Calculated properties

| formula | symmetry | theory | result |
|---|---|---|---|
| (100)-oriented LuAgS2 surface | I4_1/amd | r²SCAN+rVV10 | γ_surf 0.69 J m⁻² |
| P2Te4O13 | P2_1/c | r²SCAN+rVV10 | computed E_gap 3.67 eV |